Calculated properties

[BLYP] ZnB12O14(OH)10 [P21/c]: cell length a = 11.894 angstrom, b-axis lattice constant = 8.754 angstrom, c-axis lattice parameter = 8.890 angstrom, β angle = 101.82 degrees